Nb2WSe2S4 (space group Cm) by r²SCAN+D3(BJ) -> average bond length from Se to its 3 closest atoms 2.569 angstrom, average bond length from S to its 3 closest atoms 2.472 angstrom
Sb4SeSTe4 (space group Pm, #6) by rev-vdW-DF2 -> average bond length from Se to its 3 closest atoms 2.841 angstrom, average bond length from S to its 3 closest atoms 2.712 angstrom
monoclinic GaAl<sub>5</sub>In<sub>2</sub>Se<sub>4</sub>S<sub>4</sub> (space group No. 8) by HSE06+D3 -> average bond length from Se to its 3 closest atoms 2.503 angstrom
monoclinic Sb<sub>8</sub>TeSe<sub>2</sub> (space group No. 12) by r²SCAN+rVV10 -> average bond length from Se to its 3 closest atoms 2.849 angstrom
VHf2SeS5 (space group Cm) by r²SCAN+rVV10 -> average bond length from Se to its 3 closest atoms 2.617 angstrom, average bond length from S to its 3 closest atoms 2.493 angstrom
monoclinic AgSbSe<sub>3</sub> (space group No. 12) by r²SCAN -> average bond length from Se to its 3 closest atoms 2.689 angstrom
Pt4Ag2Se5S (space group Cm) by r²SCAN -> average bond length from Se to its 3 closest atoms 2.484 angstrom, average bond length from S to its 3 closest atoms 2.369 angstrom
monoclinic Sn<sub>2</sub>TaS<sub>3</sub>Te<sub>2</sub>Se (space group No. 8) by r²SCAN+D3(BJ) -> average bond length from Se to its 3 closest atoms 2.677 angstrom, average bond length from Te to its 3 closest atoms 2.897 angstrom
Ti2ZrMoSeS7 (space group Cm) by r²SCAN+rVV10 -> average bond length from Se to its 3 closest atoms 2.561 angstrom, average bond length from S to its 3 closest atoms 2.467 angstrom
monoclinic Sn<sub>2</sub>TiS<sub>2</sub>Se<sub>4</sub> (space group No. 12) by r²SCAN+D3(BJ) -> average bond length from Se to its 3 closest atoms 2.635 angstrom
monoclinic Bi<sub>8</sub>Se<sub>5</sub>S (space group No. 12) by rev-vdW-DF2 -> average bond length from Se to its 3 closest atoms 2.943 angstrom, average bond length from S to its 3 closest atoms 3.024 angstrom
AgNbSeS2 (space group Cmc21) by r²SCAN (remark: doubtful: the result may have an error that comes from the set-up or the analysis) -> average bond length from Se to its 3 closest atoms 2.703 angstrom, average bond length from S to its 3 closest atoms 2.535 angstrom
orthorhombic Ag<sub>2</sub>Sc<sub>2</sub>Sr<sub>2</sub>Te<sub>3</sub>Se<sub>3</sub> (space group No. 38) by r²SCAN -> average bond length from Se to its 3 closest atoms 2.715 angstrom
triclinic Hg<sub>4</sub>Au<sub>3</sub>AgSeS<sub>3</sub> (space group No. 1) by PBEsol -> average bond length from Se to its 3 closest atoms 2.476 angstrom
K2SeSO8 (space group P1, no. 1) by r²SCAN -> average bond length from Se to its 3 closest atoms 1.623 angstrom
monoclinic RaLi<sub>2</sub>GeTeSe<sub>3</sub> (space group No. 8) by HSE06 -> average bond length from Se to its 3 closest atoms 2.575 angstrom, average bond length from Te to its 3 closest atoms 2.765 angstrom
HfSn2S2Se4 (space group Cm) by rev-vdW-DF2 -> average bond length from Se to its 3 closest atoms 2.725 angstrom
orthorhombic Ge<sub>3</sub>SeS<sub>2</sub> (space group No. 46) by r²SCAN+rVV10 -> average bond length from Se to its 3 closest atoms 2.614 angstrom
Al2SeSTe (space group Cc) by r²SCAN -> average bond length from Se to its 3 closest atoms 2.432 angstrom, average bond length from S to its 3 closest atoms 2.304 angstrom
monoclinic PtSnZrSe<sub>6</sub> (space group No. 8) by r²SCAN+rVV10 -> average bond length from Se to its 3 closest atoms 2.650 angstrom
Cu3SeSCl2 (space group C2) by r²SCAN -> average bond length from Se to its 3 closest atoms 2.288 angstrom, average bond length from S to its 3 closest atoms 2.153 angstrom
monoclinic Ta<sub>4</sub>Se<sub>9</sub>S<sub>3</sub> (space group No. 6) by r²SCAN+D3(BJ) -> average bond length from Se to its 3 closest atoms 2.645 angstrom, average bond length from S to its 3 closest atoms 2.538 angstrom
monoclinic Ga<sub>4</sub>Se<sub>3</sub>S (space group No. 8) by r²SCAN+D3(BJ) -> average bond length from Se to its 3 closest atoms 2.447 angstrom, average bond length from S to its 3 closest atoms 2.354 angstrom
TaPbSeS (space group C2/m) by r²SCAN -> average bond length from Se to its 3 closest atoms 2.590 angstrom, average bond length from S to its 3 closest atoms 2.479 angstrom
triclinic VZrHfTe<sub>4</sub>Se<sub>2</sub> (space group No. 1) by r²SCAN+D3(BJ) -> average bond length from Se to its 3 closest atoms 2.629 angstrom
orthorhombic Ge<sub>6</sub>Se<sub>5</sub>S (space group No. 44) by r²SCAN+rVV10 -> average bond length from Se to its 3 closest atoms 2.599 angstrom
monoclinic TaSn<sub>2</sub>TiSe<sub>8</sub> (space group No. 10) by r²SCAN+D3(BJ) -> average bond length from Se to its 3 closest atoms 2.655 angstrom
monoclinic Pd<sub>2</sub>Ge<sub>2</sub>S<sub>4</sub>TeSe (space group No. 8) by r²SCAN+rVV10 -> average bond length from Se to its 3 closest atoms 2.424 angstrom, average bond length from Te to its 3 closest atoms 2.580 angstrom
SnPt2STe2Se3 (space group Cm) by r²SCAN+D3(BJ) -> average bond length from Se to its 3 closest atoms 2.619 angstrom, average bond length from Te to its 3 closest atoms 2.723 angstrom
orthorhombic HfTe<sub>3</sub>Se (space group No. 40) by r²SCAN -> average bond length from Se to its 3 closest atoms 2.771 angstrom
triclinic Mo<sub>4</sub>S<sub>6</sub>TeSe (space group No. 1) by HSE06+D3 -> average bond length from Se to its 3 closest atoms 2.508 angstrom